{"formula": "monoclinic AlAs6Ga4In", "sg": "Pm", "case": "neutral missing In atom (V_In), 48-atom cell, from the pure elements", "xc": "HSE06", "remark": "doubtful: it includes the strain energy of another functional's geometry", "defect formation enthalpy ΔHf [eV]": 3.83}
{"formula": "monoclinic Cd3Ga2HfO8", "sg": "Cm", "case": "neutral Hf antisite on the Cd site (Hf_Cd) (site 3 of 3), 28-atom cell, from the pure elements", "xc": "PBEsol", "defect formation enthalpy ΔHf [eV]": -4.19}
{"formula": "cubic GaHfMgRh", "sg": "F-43m", "case": "neutral interstitial H (H_i), 32-atom cell, from the pure elements", "xc": "vdW-DF2", "remark": "doubtful: it includes the strain energy of another functional's geometry", "defect formation enthalpy ΔHf [eV]": 0.49}
{"formula": "Ga6AlBAs8", "sg": "Pm", "case": "neutral H interstitial, 32-atom cell, from the pure elements", "xc": "MACE-MPA-0+D3(BJ) (machine-learned potential)", "defect formation enthalpy ΔHf [eV]": -0.15}
{"formula": "tetragonal Ga9Sc2Zr", "sg": "P4/mmm", "case": "neutral interstitial C (C_i), 48-atom cell, from the pure elements", "xc": "r2SCAN", "defect formation enthalpy ΔHf [eV]": 1.90}
{"formula": "trigonal Al4BaO8Sr", "sg": "P-31m", "case": "neutral missing O atom (V_O) (4-fold site), 42-atom cell, from the pure elements", "xc": "MACE-MPA-0 (machine-learned potential)", "defect formation enthalpy ΔHf [eV]": 6.71}
{"formula": "monoclinic InN7Sc5Y", "sg": "Cm", "case": "neutral missing Sc atom (V_Sc) (site 4 of 5), 28-atom cell, from the pure elements", "xc": "r2SCAN", "defect formation enthalpy ΔHf [eV]": 10.02}
{"formula": "triclinic Al3In3P4Sb2", "sg": "P1", "case": "neutral missing In atom (V_In) (next to 3 P and 1 Sb), 48-atom cell, from the pure elements", "xc": "r2SCAN+D3(BJ)", "remark": "doubtful", "defect formation enthalpy ΔHf [eV]": 2.50}
{"formula": "tetragonal AsIn4Sb3", "sg": "I-42m", "case": "neutral In antisite on the Sb site (In_Sb) (site 2 of 2), 32-atom cell, from the pure elements", "xc": "PBEsol", "remark": "doubtful: the k-mesh, or the interpolation on it, may be too coarse", "defect formation enthalpy ΔHf [eV]": 0.93}
{"formula": "monoclinic Cr3KS5", "sg": "C2/m", "case": "neutral missing S atom (V_S) (site 4 of 5), 36-atom cell, from the pure elements", "xc": "HSE06", "remark": "not the ground state; doubtful: it includes the strain energy of another functional's geometry", "defect formation enthalpy ΔHf [eV]": 2.70}
{"formula": "tetragonal Pb4Se3Te", "sg": "I4/mmm", "case": "neutral Pb antisite on the Se site (Pb_Se) (site 2 of 2), 40-atom cell, from the pure elements", "xc": "AM05", "remark": "doubtful: it includes the strain energy of another functional's geometry", "defect formation enthalpy ΔHf [eV]": 2.49}
{"formula": "F4Zr", "case": "neutral missing F atom (V_F) in a sheet, 40-atom cell, Zr-rich", "xc": "r2SCAN", "remark": "doubtful: it includes the strain energy of another functional's geometry", "defect formation enthalpy ΔHf [eV]": 1.35}
{"formula": "tetragonal AlRh2Ti", "sg": "I4/mmm", "case": "neutral Ti antisite on the Al site (Ti_Al), 32-atom cell, from the pure elements", "xc": "r2SCAN+SOC", "remark": "doubtful: it includes the strain energy of another functional's geometry", "defect formation enthalpy ΔHf [eV]": 1.35}
{"formula": "monoclinic AlGaS2Se", "sg": "Cm", "case": "neutral missing S atom (V_S) (2-fold site), 30-atom cell, from the pure elements", "xc": "PBEsol", "defect formation enthalpy ΔHf [eV]": 1.85}
{"formula": "monoclinic Au4In3Sb2Sn3", "sg": "Cm", "case": "neutral Sn antisite on the Au site (Sn_Au) (next to 5 In and 3 Sb), 36-atom cell, from the pure elements", "xc": "PBEsol", "defect formation enthalpy ΔHf [eV]": 1.12}
{"formula": "tetragonal Co9Se8", "sg": "I4/mmm", "case": "neutral native Co interstitial (Co_i), 34-atom cell, Co-rich", "xc": "rev-vdW-DF2", "remark": "doubtful: it includes the strain energy of another functional's geometry", "defect formation enthalpy ΔHf [eV]": 1.44}
{"formula": "tetragonal NbSbTa2", "sg": "P42/mmc", "case": "neutral missing Sb atom (V_Sb), 32-atom cell, from the pure elements", "xc": "r2SCAN+rVV10+SOC", "defect formation enthalpy ΔHf [eV]": 5.56}
{"formula": "In3GaAl2P6", "sg": "Cm", "case": "neutral P vacancy (site 2 of 6), 36-atom cell, from the pure elements", "xc": "OFR2", "remark": "doubtful: it includes the strain energy of another functional's geometry", "defect formation enthalpy ΔHf [eV]": 3.30}
{"formula": "trigonal PtSe3TeTi", "sg": "P3m1", "case": "neutral Se antisite on the Te site (Se_Te), 24-atom cell, from the pure elements", "xc": "vdW-DF", "remark": "doubtful: it includes the strain energy of another functional's geometry", "defect formation enthalpy ΔHf [eV]": -0.49}
{"formula": "cubic GeNb6Pt", "sg": "Pm-3", "case": "neutral missing Pt atom (V_Pt), 32-atom cell, from the pure elements", "xc": "MACE-MPA-0 (machine-learned potential)", "defect formation enthalpy ΔHf [eV]": 4.12}
{"formula": "orthorhombic Al3As7GaIn3", "sg": "Imm2", "case": "neutral missing As atom (V_As) (site 3 of 7), 28-atom cell, from the pure elements", "xc": "PET-OMAD-S (machine-learned potential)", "defect formation enthalpy ΔHf [eV]": 2.56}
{"formula": "rhombohedral Al5As4Ga3P4", "sg": "R3m", "case": "neutral As antisite on the Ga site (As_Ga) (next to 1 As and 3 P), 48-atom cell, from the pure elements", "xc": "SevenNet-0 (machine-learned potential)", "defect formation enthalpy ΔHf [eV]": 1.33}
{"formula": "trigonal BaInO6Te", "sg": "P312", "case": "neutral native Ba interstitial (Ba_i), 27-atom cell, from the pure elements", "xc": "r2SCAN", "defect formation enthalpy ΔHf [eV]": -7.47}
{"formula": "YNi4As2", "sg": "P42/mnm", "case": "neutral As vacancy, 28-atom cell, from the pure elements", "xc": "HSE06", "remark": "doubtful: it includes the strain energy of another functional's geometry", "defect formation enthalpy ΔHf [eV]": 3.17}
{"formula": "tetragonal BiMg2O4", "sg": "I41/amd", "case": "neutral missing Bi atom (V_Bi), 28-atom cell, from the pure elements", "xc": "PBEsol", "defect formation enthalpy ΔHf [eV]": 7.27}
{"formula": "trigonal Hg2Se3Zn", "sg": "P3m1", "case": "neutral missing Hg atom (V_Hg) (site 1 of 2), 24-atom cell, from the pure elements", "xc": "SCAN", "remark": "doubtful: it includes the strain energy of another functional's geometry", "defect formation enthalpy ΔHf [eV]": 1.88}
{"formula": "tetragonal AgAuIn", "sg": "I4mm", "case": "neutral missing In atom (V_In), 27-atom cell, from the pure elements", "xc": "PET-OMAD-S (machine-learned potential)", "defect formation enthalpy ΔHf [eV]": 1.02}
{"formula": "rhombohedral Al3Hf2Ru", "sg": "R-3m", "case": "neutral missing Hf atom (V_Hf), 24-atom cell, from the pure elements", "xc": "PBEsol", "defect formation enthalpy ΔHf [eV]": 3.08}
{"formula": "tetragonal Sc6Se8Zr", "sg": "I4/mmm", "case": "neutral native Zr interstitial (Zr_i), 30-atom cell, from the pure elements", "xc": "PET-MAD-S 1.6 (machine-learned potential)", "defect formation enthalpy ΔHf [eV]": 0.60}
{"formula": "NbRuPt2", "sg": "P4/mmm", "case": "neutral H interstitial, 32-atom cell, from the pure elements", "xc": "HSE06", "remark": "doubtful: it includes the strain energy of another functional's geometry", "defect formation enthalpy ΔHf [eV]": 0.54}
{"formula": "orthorhombic O3SnSr", "sg": "C2221", "case": "neutral native O interstitial (O_i), 40-atom cell, from the pure elements", "xc": "r2SCAN+D3(BJ)", "defect formation enthalpy ΔHf [eV]": 0.17}
{"formula": "Si2CGe", "sg": "Pmc21", "case": "neutral Si vacancy (site 4 of 4), 32-atom cell, from the pure elements", "xc": "WC", "remark": "doubtful: it includes the strain energy of another functional's geometry", "defect formation enthalpy ΔHf [eV]": 1.67}